Simulation summary

Compound	Space group	Case	Theory	Remark	Vacuum work function [eV]
MgTi5N6	C2/m	(010) surface, 13.4 Å film	DFT (PBEsol)	-	3.41
La4As2TeS	Imma	(110) surface, 15.3 Å film	HSE06 hybrid DFT	-	2.71
TiZrSi	-	(001) surface slab, thickness t ≈ 7 Å (ordered-cell indices), Hf substitution at the outermost Zr sites	MS-PBEl	-	3.17
IrBa2O6 (110) surface	Fm-3m	11.4 Å slab	HSE06 hybrid DFT	-	5.45
Pd3Ta (100) surface	Pmmn	11.3 Å slab	HISS	-	4.73
In6Pd2Rh (11-20) surface	P-3m1	4.5 Å slab	HSE06 hybrid DFT	-	4.17
SbAlTe3 (001) surface	P-1	21.5 Å slab	SCAN+rVV10	-	4.41
IrTiSc (001) surface	Pnma	7.7 Å slab	r2SCAN meta-GGA	-	3.22
Ag3Pt2 (101) surface	I4/mmm	5.5 Å slab	r2SCAN+SOC	-	4.71
CuCo2Ru3 (010) surface	Amm2	7.9 Å slab	r2SCAN meta-GGA	doubtful	4.37
Mn2Ge	P-62m	(10-10) surface, 5.6 Å film	DFT (PBEsol)	-	4.33
AuPtCaSr	-	(110) surface slab, ~8 Å thick	DFT (PBEsol)	doubtful: the k-mesh, or the interpolation on it, may be too coarse	2.86